DFT results

At the DFT (r2SCAN) level, TaRuCa2O6 (space group I4/m) shows a net magnetic moment μ of 0.10 μB/atom.
According to DFT (PBE), HfPd2 (space group I4/mmm) (+0.8% biaxial strain in the (001) plane) (remark: without LO-TO splitting) has a highest phonon wavenumber at q = 0 (without LO–TO splitting) of 186 1/cm.
At the DFT (PBE) level, Ag2TlPS4 (space group I-42m) shows a mean atomic volume of 23.5 Å^3/atom.
According to rev-vdW-DF2, MnTe2 (space group Pa-3) has a near-Fermi-level density of states (DOS, window half-width ≈ 0.4 eV) of 0.807 states/eV per atom, a near-EF spin polarization of -29.68 % and a maximum site-projected spin moment of 3.288 μ_B. In the lab, MnTe2 (Pa-3) shows an ordered moment of 5 μB (pyrite, for Mn).
At the DFT (LDA) level, ReW3Se8 (space group P-6m2) (+1.6% uniaxial strain along [11-20]) shows a near-Fermi-level density of states (DOS, window half-width ≈ 0.4 eV) of 0.256 states/eV per atom and a maximum site-projected spin moment of 0.000 μ_B.
According to DFT (LDA), AlGaLa2O6 (space group P4/mmm) has a theoretical energy band gap of 3.16 eV.
At the DFT (r2SCAN) level, ordered Ga0.5Al0.5Sb (space group Cm) (Cm order with 39% unlike pairs) shows a relative energy vs. the Cm ordering with 56% heteroatomic pairs of -0.829 meV atom⁻¹.
At the MACE-MPA-0 (machine-learned potential) level, GeC5Si2 (space group Cm) (+1% uniaxial strain along [100]) shows an energy relative to the unstrained structure of 1.400 meV atom⁻¹ and a uniaxial stress (tension positive) of 4.563 GPa.
According to SevenNet-l3i5 (machine-learned potential), B4P2AsSb (space group R3m) has a mean atomic volume of 13.7 Å^3/atom.
According to PET-OMAD-S (machine-learned potential), BiAuSe2 (space group P3m1) has a mean atomic volume of 29.7 Å^3/atom.
At the DFT (PBEsol) level, Hf5CN4 (space group R-3m) shows a mean atomic volume of 11.6 Å^3/atom.
According to DFT (r2SCAN), Pb2HfZrO6 (space group P4mm) (+1.6% biaxial strain in the (110) plane) has a lattice strain perpendicular to the (110) planes of -1.039 %.
At the DFT (PBE) level, Cu3TaAs2I2 (space group Cmm2) (-1.5% biaxial strain in the (010) plane) shows a mh* (harmonic average over directions) of 0.419 mₑ.
At the mBJ level, In4ZnCdO8 (space group F-43m) (at 20 GPa) (remark: doubtful) shows a mh* (harmonic average over directions) of 1.374 mₑ.
At the SevenNet-l3i5 (machine-learned potential) level, CoIrSi4 (space group R-3m) shows a B0 of 160 GPa.
According to PBE+D3(BJ), Ga8Se5S3 (space group Pm) has a mean atomic volume of 23.5 Å^3/atom.
At the DFT (PBEsol) level, KBiHf2O6 (space group Pmm2) (+1.5% uniaxial strain along [100]) (remark: doubtful) shows a mh* (harmonic average over directions) of 1.681 mₑ.
According to PBE+D3(BJ), GaInSeTe (space group R3m) (remark: without LO-TO splitting) has a highest phonon wavenumber at q = 0 (without LO–TO splitting) of 245 1/cm.
At the PET-OMAD-S (machine-learned potential) level, Hf2Au2Rb2PN3 (space group Fmm2) (remark: without LO-TO splitting) shows a highest phonon wavenumber at q = 0 (without LO–TO splitting) of 785 1/cm.
According to PET-OMat-S (machine-learned potential), AgCu3NiCo3 (space group P-6m2) has a lowest optical phonon frequency at Γ (imaginary shown as negative) of 82.82 1/cm.
According to mBJ, LiTaO3 (space group R-3c) has a theoretical minimum direct band gap of 4.760 eV. As measured, LiTaO3 (R3c) has a smallest direct gap of 4.9 eV (298 K).
According to DFT (r2SCAN), Cd4ZnTe5 (space group Imm2) has a mh* (harmonic average over directions) of 0.214 mₑ.
According to MACE-MPA-0 (machine-learned potential), La2Au4AgGa (space group R-3m) has a C11 of 68.92 GPa, a C12 of 70.22 GPa, a C13 of 54.78 GPa, a C33 of 102.7 GPa and a C44 of 0.44 GPa.
At the DFT (PBE) level, beta-Hg (remark: doubtful: it relaxed to a cell whose proportions differ from the given one's by over 8%) shows a near-Fermi-level density of states (DOS, window half-width ≈ 0.2 eV) of 0.188 states/eV per atom and a mean carrier speed at the Fermi energy of 9.092 10⁵ m/s.
At the PW91+SOC level, Sc2Ge2Se5 (space group P-3m1) shows a theoretical minimum direct band gap of 0.746 eV.
According to DFT (r2SCAN), Ti3LiO4 (space group Cmmm) (at 20 GPa) has a mean atomic volume of 8.4 Å^3/atom.
At the DFT (r2SCAN) level, Zr7N4O8 (space group P-1) shows a mean atomic volume of 12.3 Å^3/atom.
At the HSEsol level, ordered Mo0.5W0.5Te2 (space group P-6m2) shows a theoretical energy band gap of 1.15 eV.
According to HSE06@PBE, Nb2SrBa3O9 (space group P6_3/mmc) (at 2 GPa) has a theoretical minimum direct band gap of 5.240 eV.
At the DFT (PBEsol) level, AlGaIr4Be2 (space group R-3m) (-1.6% biaxial strain in the (0001) plane) shows a mean atomic volume of 12.0 Å^3/atom.
At the DFT (PBE) level, a free-standing 2D crystal of NbSSe (remark: doubtful) shows a work function of 5.98 eV.
At the SCAN level, HfTaNb5N7 (space group Cm) shows a near-Fermi-level density of states (DOS, window half-width ≈ 0.4 eV) of 0.319 states/eV per atom.